First-principles data

## CoSe3U in Pnma
r2SCAN results
volume: 20.9 Å³/atom

## Ti4MoPd3 in P4/mmm
r2SCAN results
bulk modulus: 162 GPa